Calculated properties

ZrCoGe$_{2}$ in P4/nmm, tetragonal
functional: HSE06
density of states within about 0.2 eV of the Fermi level: 0.310 states/eV per atom
shear modulus (Hill average): 94.64 GPa
Young's modulus (Hill average): 232.1 GPa
elastic constant C11: 253.4 GPa
elastic constant C12: 93.56 GPa
elastic constant C13: 94.67 GPa

Ti$_{2}$Rh in I4/mmm, tetragonal, uniaxially strained by -1% along [001]
functional: HSE06
density of states within about 0.2 eV of the Fermi level: 0.318 states/eV per atom
mean Fermi velocity: 5.467 10⁵ m/s
energy relative to the unstrained cell: 0.900 meV/atom
uniaxial stress, positive in tension: -1.963 GPa

TaNi2As2 in P-3m1, on the lattice of HfNi2As2
functional: vdW-DF3-opt2
density of states within about 0.2 eV of the Fermi level: 0.493 states/eV per atom

TiMnCoSn in F-43m, cubic, (001) plane strained biaxially by +1.5%
functional: LDA
density of states within about 0.2 eV of the Fermi level: 0.315 states/eV per atom
mean Fermi velocity: 1.610 10⁵ m/s
energy relative to the unstrained cell: 6.395 meV/atom
mean in-plane stress, positive in tension: 5.515 GPa

Cu$_{4}$BP in P4/mmm, tetragonal
functional: mBEEF
density of states within about 0.2 eV of the Fermi level: 0.393 states/eV per atom

SrAu2GeSn in Imm2
functional: HSE06
density of states within about 0.2 eV of the Fermi level: 0.234 states/eV per atom

SrLaRh2N2 in P-4m2
functional: TPSS
density of states within about 0.2 eV of the Fermi level: 0.349 states/eV per atom

Ta$_{3}$Ti$_{3}$CN$_{2}$ in P3m1, trigonal
functional: HSE06
density of states within about 0.2 eV of the Fermi level: 0.244 states/eV per atom